- the gas-phase protolysis Sn(CH3O)Cl + CH3OH → Sn(CH3O)2 + HCl: ωB97X-D3(BJ) distance between the Sn and Cl atoms of the reacting bond in the first reactant 2.37 Å, BO_Mayer(Sn–Cl) of the reacting bond in reactant 1 0.93, q_Hirshfeld(Sn) in the first reactant 0.51 e, reacting H-O bond distance in reactant 2 0.96 Å, Mayer bond order of the reacting H-O bond in the second reactant 0.98
- the gas-phase protolysis SnCl2 + PH3 → Sn(PH2)Cl + HCl: ωB97X-D3(BJ) distance between the Sn and Cl atoms of the reacting bond in the first reactant 2.35 Å, BO_Mayer(Sn–Cl) of the reacting bond in reactant 1 1.01, q_Hirshfeld(Sn) in the first reactant 0.49 e, reacting H-P bond distance in reactant 2 1.42 Å, Mayer bond order of the reacting H-P bond in the second reactant 0.98
- gas-phase conversion of Sn(OH)3Cl to Sn(OH)4 via protonolysis by H2O with release of HCl: ωB97X-D3(BJ) distance between the Sn and Cl atoms of the reacting bond in the first reactant 2.29 Å, BO_Mayer(Sn–Cl) of the reacting bond in reactant 1 1.00, q_Hirshfeld(Sn) in the first reactant 0.76 e, reacting H-O bond distance in reactant 2 0.96 Å, Mayer bond order of the reacting H-O bond in the second reactant 1.00